{"compound": "InB4PSb4", "space_group": "I-4", "method": "PBEsol", "remark": "without LO-TO splitting", "highest zone-center phonon frequency [cm⁻¹]": 644}
{"compound": "SrCaTi2N4", "space_group": "P4mm", "method": "HSE06", "lattice constant a [Å]": 3.822, "lattice constant c [Å]": 7.600, "density [g/cm³]": 4.181, "mean distance to the nearest neighbour [Å]": 2.036}
{"compound": "BiSbTe3", "space_group": "Cm", "method": "r2SCAN+rVV10", "remark": "doubtful: it includes the strain energy of another functional's geometry", "formation energy [eV per atom]": -0.2}
{"compound": "SnSi3", "space_group": "Imm2", "system": "+1.6% uniaxial strain along [001], other dimensions held", "method": "CHGNet 0.3.0 (machine-learned potential)", "remark": "without LO-TO splitting", "highest zone-center phonon frequency [cm⁻¹]": 345}
{"compound": "Hf2NbAl", "space_group": "P4/mmm", "method": "PBEsol", "elastic constant C13 [GPa]": 117.5, "elastic constant C33 [GPa]": 146.6, "elastic constant C44 [GPa]": 89.18, "Drude plasma energy (mean over directions) [eV]": 4.167, "Drude plasma energy (in the basal plane) [eV]": 3.767, "Drude plasma energy (along c) [eV]": 4.869}
{"compound": "Ba2Sc2Ag2S4TeSe", "space_group": "Amm2", "method": "r2SCAN", "mean distance from Te to its 4 nearest neighbours [Å]": 2.856}
{"compound": "Cd2MnS3", "space_group": "P63mc", "method": "PBE0", "remark": "not the ground state", "computed band gap [eV]": 2.6}
{"compound": "HfZrTi2P2", "space_group": "I4mm", "method": "PET-OMat-S (machine-learned potential)", "formation energy [eV per atom]": -1.2}
{"compound": "monoclinic BaCO3", "space_group": "P21/m", "system": "at 4 GPa", "method": "LC-ωPBE+SOC", "computed smallest direct gap [eV]": 12.31}
{"compound": "CdHg3Zn2Te6", "space_group": "P3m1", "method": "r2SCAN", "lowest optical phonon at the zone centre (negative if imaginary) [cm⁻¹]": 15.60, "mean lattice thermal conductivity at 300 K [W/(m K)]": 1.115, "lattice thermal conductivity across the c axis at 300 K [W/(m K)]": 1.302, "mean lattice thermal conductivity at 300 K with a single isotope of each element [W/(m K)]": 1.122}
{"compound": "Ti", "space_group": "P6/mmm", "system": "-2.4% uniaxial strain along [1-100]", "method": "SG4", "lowest optical phonon at the zone centre (negative if imaginary) [cm⁻¹]": 134.2}
{"compound": "ZnIr2Sn2", "space_group": "P-3m1", "system": "on the lattice of MgIr2Sn2", "method": "PBEsol", "density of states within about 0.2 eV of the Fermi level [states/eV per atom]": 0.484, "Drude plasma energy (mean over directions) [eV]": 5.141, "Drude plasma energy (in the basal plane) [eV]": 5.620, "Drude plasma energy (along c) [eV]": 4.016, "resistivity times mean free path, ρλ (mean over directions) [10⁻¹⁶ Ω m²]": 11.77, "resistivity times mean free path, ρλ (in the basal plane) [10⁻¹⁶ Ω m²]": 9.699}